First-principles data

compound, space group, method, phonon free energy Fph(50 K) [meV/atom], phonon free energy Fph(100 K) [meV/atom], phonon free energy Fph(200 K) [meV/atom], phonon free energy Fph(298 K) [meV/atom], phonon free energy Fph(600 K) [meV/atom], phonon free energy Fph(1000 K) [meV/atom]
Pb2Te3, C2/c, r2SCAN+rVV10, 10, -2, -42, -94, -298, -629
BaCaSbF7, "P2_1/c, #14", r2SCAN meta-GGA, 40, 36, 20, -6, -128, -347
DyCo(CN)6·4H2O, "Cmcm, #63", r2SCAN+rVV10, 165, 164, 156, 142, 72, -66
pyrochlore cadmium osmate, -, r2SCAN meta-GGA, 61, 59, 48, 28, -68, -252
tetragonal CsAuI3 perovskite, "I4/mmm, #139", r2SCAN+rVV10, 9, -4, -46, -101, -312, -652
AgZn3(CO3)4, "C2, #5", r2SCAN meta-GGA, 100, 98, 89, 74, -4, -156
Cu3AsSe2S2, "Fmm2, #42", r2SCAN meta-GGA, 30, 26, 6, -26, -164, -407
Ru2HfSi, Fm-3m, r2SCAN meta-GGA, 38, 36, 22, -2, -118, -331
CuNiGaF6, "P-31c, #163", r2SCAN+U, 50, 47, 34, 12, -94, -292
Al3CrS6, "R3, #146", r2SCAN meta-GGA, 50, 49, 39, 20, -76, -262
Rb3P6N11, "P4_132, #213", r2SCAN meta-GGA, 102, 100, 91, 78, 7, -137
Mg2FeSbO6, R3, r2SCAN+U, 73, 72, 66, 54, -19, -172
Tb3ONSe2, C2/m, r2SCAN meta-GGA, 41, 37, 20, -8, -132, -355
Mg14CoVO16, "P4/mmm, #123", r2SCAN+U, 73, 72, 68, 57, -13, -160
orthorhombic lanthanum iron oxide, "Pnma, #62", r2SCAN+U, 57, 55, 44, 26, -69, -252
Mg2CoH5, P4/nmm, r2SCAN meta-GGA, 146, 145, 140, 130, 75, -41
ZnO (zinc monoxide), "R3m, #160", r2SCAN meta-GGA, 59, 57, 46, 27, -68, -251
tetragonal SiS2, I-42d, r2SCAN meta-GGA, 57, 54, 43, 23, -75, -262
Cu3PSe3S, "Cm, #8", r2SCAN meta-GGA, 32, 28, 8, -23, -159, -399
BaCa5Te6, "C2/m, #12", r2SCAN+rVV10, 21, 14, -12, -50, -211, -485
La3Bi5O12, "I-43m, #217", r2SCAN meta-GGA, 49, 46, 30, 6, -107, -314
NaCaAlF6·H2O, "P2_1/c, #14", r2SCAN meta-GGA, 101, 100, 91, 75, -8, -170
HgCd2S3, "Cc, #9", r2SCAN+rVV10, 29, 22, -3, -38, -190, -451
SrGeSe2, "C2/c, #15", r2SCAN+rVV10, 21, 14, -13, -52, -215, -491